DFT results

- ordered Si0.75Ge0.25 (space group Cc): PBE formation energy 0.17 eV per atom
- TaNbRu6 (space group P4/mmm), Ir substituting for Ru (next to 8 Ru and 4 Ta), 1 in 24: r2SCAN+rVV10 (remark: doubtful: it includes the strain energy of another functional's geometry) substitution energy -0.87 eV